{"compound": "CuP4", "system": "(010) film, about 7 Å thick, with Sb for the outermost P", "method": "HSE06", "workfunction [eV]": 4.42}
{"compound": "titanium aluminide (TiAl)", "space_group": "I41/amd", "system": "(001) surface plane, thickness t = 13.1 Å", "method": "r²SCAN", "workfunction [eV]": 4.16}